First-principles data

Sn4Ni3 (#12) by DFT (PBEsol) => shortest bond length from Ni to its first coordination sphere 2.518 angstrom, maximum first-shell Ni–neighbour separation r_max 2.732 angstrom
NbSiC2 (#156) by r2SCAN meta-GGA => elastic stiffness c33 399.2 GPa, elastic stiffness c44 44.78 GPa, VRH Poisson's ratio 0.320, v_L (polycrystal) 8.025 km s⁻¹, polycrystalline transverse sound velocity 4.131 km s⁻¹, Debye temperature derived from elastic moduli 597.5 K
AlGa2As3 (#156), -2.4% biaxial strain in the (10-10) plane, other dimensions held by PET-OMAD-S (machine-learned potential) => energy difference ΔE with respect to the unstrained lattice 13.69 meV per atom, mean biaxial stress (tension positive) -4.230 GPa
Janus SnSSe (#156), -1.6% biaxial strain in the (0001) plane by PBE+D3 => energy difference ΔE with respect to the unstrained lattice 4.773 meV per atom, mean biaxial stress (tension positive) -2.025 GPa
SrCN2 (#166) by DFT (PBEsol) => V/N 10.2 Å³/atom
SbFeO3 (#161) by PET-OMat-S (machine-learned potential) => V/N 13.7 Å³/atom
InAl5P2As4 (Pmm2), +2.4% biaxial strain in the (010) plane, other dimensions held by r2SCAN meta-GGA => effective mass of electrons 0.32 m_e
Re3C (#63), on the lattice of Re3B by LDA (VWN) => density of states N(E) averaged over approximately E_F ± 0.2 eV 0.437 states/eV per atom
V3S4 (#12) by r2SCAN meta-GGA => magnetic moment 0.29 μB/atom
Rb2SBr3I3 (#160) by GLLB-SC => hole effective mass m_h* harmonically averaged over directions 0.923 m_e
SnCu3 (#194), -2% biaxial strain in the (0001) plane by DFT-LDA => strain component in the direction normal to (0001) 1.985 %
NiAs-type CrTe, +2.4% biaxial strain in the (11-20) plane, other dimensions held by DFT-LDA => density of states N(E) averaged over approximately E_F ± 0.2 eV 0.596 states/eV per atom, degree of spin polarisation around E_F 36.43 %, maximum site-projected spin moment 3.906 μ_B, energy difference ΔE with respect to the unstrained lattice 7.841 meV per atom, mean biaxial stress (tension positive) 2.638 GPa [experiment: unstrained CrTe (NiAs type, P63/mmc): ordered moment = 2.45 μB (for Cr)]